Computed values

In the lab, unstrained WSe2 (P63/mmc) shows a band gap of 1.2 eV (indirect). r2SCAN+rVV10+SOC gives hexagonal WSe2 (space group P63/mmc, #194) (same cell size and shape as WS2) a calculated bandgap of 0.76 eV. As measured, unstrained HfO2 (phase not stated) has a band gap of 5.8 eV (approximate). DFT-PBEsol predicts that trigonal HfO2 (space group P3121, #152) (same cell size and shape as TiO2) has a calculated bandgap of 4.43 eV. HSE06@PBE predicts that rhombohedral NaLuS2 (space group R-3m, #166) has a calculated bandgap of 3.41 eV. LDA+SOC gives trigonal TiSnS4 (space group P-3m1, #164) ((0001) biaxial strain, ε = +2.4%) (remark: doubtful: the gap is so narrow that the bands may be crossed or inverted) a calculated bandgap of 0.09 eV. DFT-PBE gives tetragonal SnNbGe2 (space group P-4m2, #115) a calculated bandgap of 0.00 eV. DFT (LDA) gives trigonal Sn2Pb4C3Ge3 (space group P3m1, #156) a calculated bandgap of 0.00 eV. TASK predicts that CrBr2 (space group P-1) has a calculated bandgap of 0.95 eV. optB88-vdW predicts that orthorhombic TaNbS5 (space group Amm2, #38) (at 6 gigapascals) has a calculated bandgap of 0.00 eV. Experimentally, unstrained Si3N4 (amorphous) has a band gap of 5.0 eV (298 K). HSE06@PBE predicts that willemite-II Si3N4 (space group I-43d, #220) ((111) biaxial strain, ε = +1%) has a calculated bandgap of 5.41 eV. DFT-PBE gives Li6TeO6 (space group R-3) (+1.2% biaxial strain in the (0001) plane) a calculated bandgap of 3.16 eV. DFT-PBEsol gives tetragonal Fe6CoPt (space group P4/mmm, #123) a calculated bandgap of 0.00 eV. DFT-PBEsol predicts that Cd2Mg3O5 (space group I-4m2) has a calculated bandgap of 0.89 eV. PBE0@PBE predicts that YAl5N6 (space group P-3m1) (at 4 GPa) has a calculated bandgap of 2.06 eV. mBJ gives monoclinic ordered Si0.5Ge2.5N4 (space group Pm, #6) (-0.75% axial strain in the [001] direction) a calculated bandgap of 4.02 eV. DFT-PBE predicts that an isolated sheet of BiInTe3 has a calculated bandgap of 0.00 eV. SCAN predicts that MgNi2O4 (space group Fddd) (on the lattice of MgMn2O4) has a calculated bandgap of 0.41 eV.